Simulation summary

trigonal Hf2C (P-31m) by r2SCAN → volumetric mass density 12.65 g/cm^3, average distance from each atom to its closest neighbor 2.288 Å, length of lattice vector a 5.632 Å, c-axis lattice parameter 5.292 Å, avg. NN distance at the Hf site (3 neighbors) 2.292 Å